We ran PBE on Pb6SnSe7 (R-3) and found that its shear modulus (Hill average) is 28.88 GPa, its Young's modulus (Hill average) is 71.97 GPa, its elastic constant C11 is 83.64 GPa, its elastic constant C12 is 23.21 GPa, its elastic constant C13 is 34.72 GPa and its elastic constant C33 is 72.17 GPa.
When La3Si2N3O4 (Immm) is calculated with PET-OMAD-S (machine-learned potential), the shear modulus (Hill average) is 96.81 GPa, the Young's modulus (Hill average) is 244.2 GPa, the Poisson's ratio (Hill average) is 0.261, the longitudinal speed of sound in a polycrystal is 6.676 km/s, the transverse speed of sound in a polycrystal is 3.796 km/s and the elastic Debye temperature is 549.9 K.
We ran MACE-MPA-0 (machine-learned potential) on Bi1 O3 Ru1 (R3m) and found that its shear modulus (Hill average) is 42.71 GPa, its Young's modulus (Hill average) is 114.3 GPa, its elastic constant C11 is 179.8 GPa, its elastic constant C12 is 97.81 GPa, its elastic constant C13 is 85.42 GPa and its elastic constant C33 is 163.1 GPa.
When skutterudite IrAs3 is calculated with PBEsol, the shear modulus (Hill average) is 90.18 GPa, the Young's modulus (Hill average) is 223.8 GPa, the elastic constant C11 is 276.1 GPa, the elastic constant C12 is 78.06 GPa and the elastic constant C44 is 84.72 GPa.
We ran PET-OMat-S (machine-learned potential) on Ag3 Cu11 Ir2 (P3m1) and found that its shear modulus (Hill average) is 50.14 GPa, its Young's modulus (Hill average) is 135.2 GPa, its elastic constant C11 is 240.2 GPa, its elastic constant C12 is 130.2 GPa, its elastic constant C13 is 94.62 GPa and its elastic constant C33 is 225.2 GPa.
When As1 Mn2 N1 (P-6m2) is calculated with SevenNet-l3i5 (machine-learned potential), the shear modulus (Hill average) is 31.32 GPa, the Young's modulus (Hill average) is 90.56 GPa, the elastic constant C11 is 301.3 GPa, the elastic constant C12 is 273.7 GPa, the elastic constant C13 is 227.2 GPa and the elastic constant C33 is 456.8 GPa.
We ran PET-MAD-S 1.6 (machine-learned potential) on Al2 B3 In1 N6 (Cm) and found that its shear modulus (Hill average) is 111.7 GPa, its Young's modulus (Hill average) is 283.4 GPa, its Poisson's ratio (Hill average) is 0.268, its longitudinal speed of sound in a polycrystal is 8.991 km/s, its transverse speed of sound in a polycrystal is 5.059 km/s and its elastic Debye temperature is 804.4 K.
We ran SevenNet-l3i5 (machine-learned potential) on Cu2 In1 O4 Sc1 (P-3m1) and found that its shear modulus (Hill average) is 37.79 GPa, its Young's modulus (Hill average) is 103.1 GPa, its elastic constant C11 is 162.9 GPa, its elastic constant C12 is 71.82 GPa, its elastic constant C13 is 99.64 GPa and its elastic constant C33 is 353.6 GPa.
We ran PET-OMat-S (machine-learned potential) on Co1 Fe1 Ni2 (Cmmm) and found that its shear modulus (Hill average) is 85.81 GPa, its Young's modulus (Hill average) is 221.8 GPa, its Poisson's ratio (Hill average) is 0.292, its longitudinal speed of sound in a polycrystal is 5.781 km/s, its transverse speed of sound in a polycrystal is 3.133 km/s and its elastic Debye temperature is 467.6 K.
We ran PET-OMat-S (machine-learned potential) on Cl1 Li4 N1 (R-3m) and found that its shear modulus (Hill average) is 29.90 GPa, its Young's modulus (Hill average) is 71.63 GPa, its elastic constant C11 is 91.50 GPa, its elastic constant C12 is 24.26 GPa, its elastic constant C13 is 14.31 GPa and its elastic constant C33 is 71.34 GPa.
We ran PET-MAD-S 1.6 (machine-learned potential) on Ag1 Lu1 S1 Se1 (I41md) and found that its shear modulus (Hill average) is 29.04 GPa, its Young's modulus (Hill average) is 77.24 GPa, its elastic constant C11 is 158.4 GPa, its elastic constant C12 is 47.27 GPa, its elastic constant C13 is 48.89 GPa and its elastic constant C33 is 93.56 GPa.
When STAS (Sr3Al3Si2TaO14) (at the lattice parameters of Sr3Ga3Si2TaO14) is calculated with PBEsol, the shear modulus (Hill average) is 50.34 GPa, the Young's modulus (Hill average) is 127.2 GPa, the elastic constant C11 is 142.5 GPa, the elastic constant C12 is 53.72 GPa and the elastic constant C13 is 58.74 GPa.
We ran PET-MAD-S 1.6 (machine-learned potential) on Al4 Ga1 In1 N6 (Cm) and found that its shear modulus (Hill average) is 108.9 GPa, its Young's modulus (Hill average) is 274.0 GPa, its Poisson's ratio (Hill average) is 0.258, its Vickers hardness (empirical estimate) is 16.44 GPa, its longitudinal speed of sound in a polycrystal is 8.537 km/s and its transverse speed of sound in a polycrystal is 4.874 km/s.
We ran PBEsol on pyrite-type GeO2 and found that its shear modulus (Hill average) is 153.8 GPa, its Young's modulus (Hill average) is 384.8 GPa, its elastic constant C11 is 458.7 GPa, its elastic constant C12 is 156.7 GPa and its elastic constant C44 is 155.7 GPa. In the lab, GeO2 (amorphous, glass) shows a Young's modulus of 43.3 GPa. In the lab, GeO2 (amorphous, vitreous) shows a shear modulus of 18.1 GPa (298 K).
We ran PBE on Pb3 S1 Se2 (P-3m1) and found that its shear modulus (Hill average) is 29.31 GPa, its Young's modulus (Hill average) is 73.26 GPa, its elastic constant C11 is 85.72 GPa, its elastic constant C12 is 24.90 GPa and its elastic constant C13 is 35.89 GPa.
We ran PET-OMat-S+D3(BJ) (machine-learned potential) on Ba3SSe2 (P-6m2) and found that its shear modulus (Hill average) is 20.51 GPa, its Young's modulus (Hill average) is 52.44 GPa, its elastic constant C11 is 60.23 GPa, its elastic constant C12 is 28.71 GPa, its elastic constant C13 is 25.04 GPa and its elastic constant C33 is 78.19 GPa.
When InGaSe2 (R3m) is calculated with optB88-vdW, the shear modulus (Hill average) is 15.41 GPa, the Young's modulus (Hill average) is 39.23 GPa, the elastic constant C11 is 67.07 GPa, the elastic constant C12 is 22.06 GPa, the elastic constant C13 is 12.91 GPa and the elastic constant C33 is 40.23 GPa.
When N2 O1 Ti2 (Cmc21) is calculated with PBEsol, the shear modulus (Hill average) is 27.90 GPa, the Young's modulus (Hill average) is 76.81 GPa, the Poisson's ratio (Hill average) is 0.377, the longitudinal speed of sound in a polycrystal is 7.030 km/s and the transverse speed of sound in a polycrystal is 3.127 km/s.
When Al1 O2 Rb1 (Fd-3m) is calculated with WC, the shear modulus (Hill average) is 40.68 GPa, the Young's modulus (Hill average) is 106.8 GPa, the elastic constant C11 is 116.9 GPa, the elastic constant C12 is 83.95 GPa and the elastic constant C44 is 73.26 GPa.
We ran PET-OMAD-S (machine-learned potential) on Hg3 S1 Te2 (P3m1) and found that its shear modulus (Hill average) is 12.74 GPa, its Young's modulus (Hill average) is 34.84 GPa, its elastic constant C11 is 65.51 GPa, its elastic constant C12 is 33.18 GPa, its elastic constant C13 is 30.59 GPa and its elastic constant C33 is 74.69 GPa.
We ran Stillinger-Weber (force field) on Cd2 Hg2 Se1 Te3 (Cm) and found that its shear modulus (Hill average) is 18.73 GPa, its Young's modulus (Hill average) is 49.34 GPa, its Poisson's ratio (Hill average) is 0.317, its longitudinal speed of sound in a polycrystal is 3.158 km/s, its transverse speed of sound in a polycrystal is 1.635 km/s and its elastic Debye temperature is 171.2 K.
We ran MACE-MPA-0 (machine-learned potential) on 2H-SiGe and found that its shear modulus (Hill average) is 46.44 GPa, its Young's modulus (Hill average) is 116.0 GPa, its energy relative to the P-6m2 structure is 13.23 meV/atom, its Poisson's ratio (Hill average) is 0.249, its Vickers hardness (empirical estimate) is 7.012 GPa and its longitudinal speed of sound in a polycrystal is 6.032 km/s.
We ran PET-OMat-S (machine-learned potential) on YSc2N3 (C2/m) and found that its shear modulus (Hill average) is 133.8 GPa, its Young's modulus (Hill average) is 319.7 GPa, its highest zone-centre vibration of the computed cell is 596.3 cm⁻¹ and its energy relative to the Immm order is -4.370 meV/atom.
When Ag1 Cu1 In2 Na12 O8 (Amm2) is calculated with MACE-MPA-0 (machine-learned potential), the shear modulus (Hill average) is 14.03 GPa and the Young's modulus (Hill average) is 37.15 GPa.
We ran MACE-MPA-0 (machine-learned potential) on Fe2 Mn1 Ni3 (P2/m) and found that its shear modulus (Hill average) is 85.50 GPa, its Young's modulus (Hill average) is 217.3 GPa, its Poisson's ratio (Hill average) is 0.271, its longitudinal speed of sound in a polycrystal is 5.755 km/s, its transverse speed of sound in a polycrystal is 3.226 km/s and its elastic Debye temperature is 473.0 K.
When C3 Hf1 Ta1 V1 (P-3m1) is calculated with PET-OMat-S (machine-learned potential), the shear modulus (Hill average) is 185.4 GPa, the Young's modulus (Hill average) is 452.4 GPa, the elastic constant C11 is 505.6 GPa, the elastic constant C12 is 147.2 GPa, the elastic constant C13 is 159.3 GPa and the elastic constant C33 is 481.9 GPa.
We ran PBE on In2PAs (P-4m2) (remark: doubtful) and found that its shear modulus (Hill average) is 26.52 GPa, its Young's modulus (Hill average) is 68.29 GPa, its elastic constant C11 is 94.00 GPa, its elastic constant C12 is 25.13 GPa, its elastic constant C13 is 41.59 GPa and its elastic constant C33 is 77.74 GPa.
When Co2PdSi6 (Immm) is calculated with MACE-MPA-0 (machine-learned potential), the shear modulus (Hill average) is 39.41 GPa and the Young's modulus (Hill average) is 109.5 GPa.
We ran PET-OMat-S (machine-learned potential) on Al2 Ga1 In2 P5 (C2) and found that its shear modulus (Hill average) is 40.56 GPa and its Young's modulus (Hill average) is 102.4 GPa.
We ran SevenNet-0 (machine-learned potential) on B3 Cr2 W1 (Cmcm) and found that its shear modulus (Hill average) is 88.78 GPa, its Young's modulus (Hill average) is 243.5 GPa and its energy relative to the Amm2 order is -3.543 meV/atom.
We ran EAM (force field) on Ni2 Pd1 Pt1 (P4mm) and found that its shear modulus (Hill average) is 57.56 GPa, its Young's modulus (Hill average) is 156.8 GPa, its elastic constant C11 is 286.3 GPa, its elastic constant C12 is 132.0 GPa, its elastic constant C13 is 169.2 GPa and its elastic constant C33 is 206.1 GPa.
When cubic diamond (C) is calculated with revTPSS, the shear modulus (Hill average) is 520.3 GPa, the Young's modulus (Hill average) is 1120 GPa, the elastic constant C11 is 1052 GPa, the elastic constant C12 is 135.7 GPa and the elastic constant C44 is 566.5 GPa. Measurements on it find a shear modulus of 533.4 GPa (diamond, isotropic average), a Young's modulus of 1000 GPa (diamond, 298 K), a C11 of 1076 GPa (diamond, 300 K), a C12 of 124 GPa (diamond, single crystal, 298 K) and a C44 of 576 GPa (diamond, 300 K).